1. scission of the Si-N bond of SiF₃-NHSiH₃ (a Si3N4 model cluster) by HF₂⁻ in aqueous solution, no further explicit waters, etchant at 1 mol/L, associative path: ωB97M-V/SMD//B3LYP-D4 (remark: this method missed its lab check; the change with temperature is unreliable; with so few waters the separated reactants lie too high, so the etchant seems too reactive; ωB97M-V's Si-N barriers are far below those from measured etch rates) activation free energy at 80 °C (largest rise from the reactants or any earlier minimum) 40.5 kJ mol⁻¹, common logarithm of the transition-state theory (TST) rate per bond per second in 1 molar etchant at 80 °C 6.9
2. amorphous multicomponent oxide with In, Ga and Zn cations in a mole ratio of 1:1:4, In atom (bonded to 5 O at 2.04 to 2.19 Å), melt-quench model no. 3, without defects: LAK on r2SCAN geometries (remark: such values missed their lab check, which had only other elements; a learned potential made the glass) ¹¹⁵In NMR quadrupolar coupling parameter C_Q 253 MHz
3. perovskite SrTiO3 with 1 Zr for Ti in 4 formula units, (001) film clamped to the lattice of SrMoO3, space group P1: r2SCAN+rVV10 (remark: not checked against measurements; for one orientation of the dopants) average distance from Sr to its bonded neighbors 2.740 angstrom, minimum bond length around Sr 2.551 angstrom, ECoN(Sr) 10.5, Δr_max(Sr) from the ideal site 0.13 angstrom, average distance from Zr to its bonded neighbors 2.072 angstrom, minimum bond length around Zr 2.055 angstrom
4. aqueous reaction H2O + [Si(OH)3(OGa(OH)3)]⁻ → Si(OH)4 + [Ga(OH)4]⁻, undissociated solutes at 1 mol L⁻¹ in pure water, no explicit solvent molecules: LC-ωPBE-D3(BJ)/SMD//B3LYP-D4 (remark: checked against only a few measurements) ΔG of reaction (25 °C) 19.1 kJ mol⁻¹
5. amorphous In-Ga-Zn oxide (In:Ga:Zn = 2:1:1), In atom (bonded to 5 O at 2.06 to 2.43 Å), defect-free, quenched sample 3: r2SCAN with semicore states (remark: such values missed their lab check, which had only other elements; a learned potential made the glass) ¹¹⁵In NMR quadrupolar coupling parameter C_Q 259 MHz
6. zirconium mononitride (Fm3̄m), diffusion of interstitial ruthenium: RPBE on r2SCAN geometries (remark: not checked against measurements) migration barrier in all three dimensions 0.16 eV, solution energy at the highest saddle point, relative to bulk Ru 8.38 eV
7. an adlayer of C6H6 on Ru/Si-terminated CsCl-type RuSi(110), 0.97 nm² cell: RPBE//rev-vdW-DF2 (remark: not checked against measurements) mean adsorption energy per adsorbate at 1.0 per nm² (negative values mean binding) 0.68 eV, mean adsorption energy per adsorbate at 2.1 per nm² (negative values mean binding) 0.97 eV
8. gallium(III) arsenide (F4̄3m), (111)[112̄] shear at a constant hydrostatic pressure of 4 GPa, other stress components relaxed, stress and strain relative to the hydrostatic state: r²SCAN volume strain εV under 1.4% applied shear strain 0.0 %, volume strain εV under 3.5% applied shear strain 0.0 %, volume strain εV under 7% applied shear strain -0.1 %, volume strain εV under 10.5% applied shear strain -0.2 %, volume strain εV under 14% applied shear strain -0.4 %, volume strain εV under 17.5% applied shear strain -0.6 %
9. Y⁺ production from gas-phase YO⁺ by loss of atomic oxygen: ωB97M-V//ωB97X-D3(BJ) (remark: not checked against measurements; a ground state's spin is unsure; spin-contaminated) E_diss at 0 K 7.09 eV
10. the reaction (CH3)3CNH2* → (CH3)3CNH* + H* on Si-terminated tetragonal MoSi2(112): harmonic transition-state theory on rev-vdW-DF2 (remark: this method missed its lab check on barriers) log₁₀ of the forward rate constant kf (s⁻¹) at 200 °C 4.3, log₁₀ of the forward rate constant kf (s⁻¹) at 300 °C 5.8, log₁₀ of the forward rate constant kf (s⁻¹) at 400 °C 6.9, base-10 logarithm of the per-site reverse rate constant in s⁻¹ at 300 °C and unit coverages 1.2, log10 of the fraction of gas-phase collisions with the surface that lead to reaction at 300 °C -0.4
11. gaseous PtBr(CO)2, name: bromodicarbonylplatinum: ωB97X-D3(BJ) internuclear separation R(Pt–Br) 2.392 angstrom, minimum Pt–C distance between central atom and ligand 1.911 angstrom, maximum Pt–C distance (central atom to ligand) 1.937 angstrom, smallest angle between Pt–Br and Pt–C bonds at the same Pt atom 107 deg, maximum Br-Pt-C angle 153 deg, C–Pt–C valence angle 100 deg
12. third transition state in the aqueous cleavage of the Si-O bond of Si(OH)3-OHf(OH)3 (a cluster model of a silicate of Hf) by water (helped by H3PO4), 3 further explicit waters, etchant at 1 mol/L, associative path; at this point: Si-O breaks: ωB97M-V/SMD//B3LYP-D4 Wiberg bond order (WBO) of the silicon–oxygen bond to the leaving group 0.21, intrinsic atomic orbital (IAO) charge on the Si center 1.91 e, leaving O atom charge (IAO) -0.83 e
13. ZrBi₂ (Pnnm), at the r2SCAN equilibrium geometry, lattice constants ordered c < a < b: LAK + Boltzmann transport with a constant mean free path (remark: not checked against measurements; without dispersion, so weakly bound layers or chains may lie too far apart) orbital MR (B ⊥ I, Bλ = 100 T nm, three-axis average) 5.3 %, orbital MR (B ⊥ I, Bλ = 1000 T nm, three-axis average) 120 %, longitudinal orbital MR (three-axis average, field × mean free path = 100 T nm) 1.9 %, longitudinal orbital MR (three-axis average, field × mean free path = 1000 T nm) 18 %
14. SiCl₃F* → SiCl₂F* + Cl* on the Si-terminated Mo₃Si(110) surface: optB88-vdW//rev-vdW-DF2 (remark: not checked against measurements) reaction energy E_rxn, non-interacting separate adsorbates -1.04 eV
15. IGZO (R3m), arsenic in an interstitial position: DD-RSH-CAM (remark: the guest may have taken a host atom's site; this charge state isn't settled) minimum As–O interatomic distance in charge state +5 1.68 angstrom
16. Ba₂Pd (Pnma), r2SCAN-optimized geometry with lattice parameters b < a < c: HSE06 + Boltzmann transport with a constant mean free path (remark: not checked against measurements) orbital MR (B ⊥ I, Bλ = 100 T nm, three-axis average) 3.0 %, orbital MR (B ⊥ I, Bλ = 1000 T nm, three-axis average) 68 %, longitudinal orbital MR (three-axis average, field × mean free path = 100 T nm) 1.3 %, longitudinal orbital MR (three-axis average, field × mean free path = 1000 T nm) 21 %